DFT results

Compound	Space group	Functional	Result
Mo5RuCuAl	Pmm2	PET-OMat-S (machine-learned potential)	polycrystalline shear modulus in the Voigt-Reuss-Hill approximation 77.75 GPa; isotropic Young's modulus in the Voigt–Reuss–Hill (VRH) scheme 207.7 GPa; Poisson's ratio νH in the Hill approximation 0.336; vL (polycrystal) 5.782 km/s; transverse elastic wave velocity in the polycrystal 2.875 km/s; elastic Debye temperature θD 391.1 K
Ba2AgAs	Fm-3m, No. 225	GGA-PBEsol	polycrystalline shear modulus in the Voigt-Reuss-Hill approximation 22.51 GPa; isotropic Young's modulus in the Voigt–Reuss–Hill (VRH) scheme 56.04 GPa; elastic stiffness constant C11 69.10 GPa; elastic stiffness constant C12 20.32 GPa; elastic stiffness constant C44 21.34 GPa
In2GaAsSb2	I-4m2, No. 119	GGA-PBEsol	polycrystalline shear modulus in the Voigt-Reuss-Hill approximation 25.13 GPa; isotropic Young's modulus in the Voigt–Reuss–Hill (VRH) scheme 64.44 GPa; elastic stiffness constant C11 86.94 GPa; elastic stiffness constant C12 22.69 GPa; elastic stiffness constant C13 37.82 GPa; elastic stiffness constant C33 72.89 GPa
SrCoSi	P4/nmm, No. 129	MACE-MPA-0 (machine-learned potential)	polycrystalline shear modulus in the Voigt-Reuss-Hill approximation 24.68 GPa; isotropic Young's modulus in the Voigt–Reuss–Hill (VRH) scheme 62.07 GPa; elastic stiffness constant C11 113.2 GPa; elastic stiffness constant C12 18.99 GPa; elastic stiffness constant C13 29.62 GPa; elastic stiffness constant C33 40.87 GPa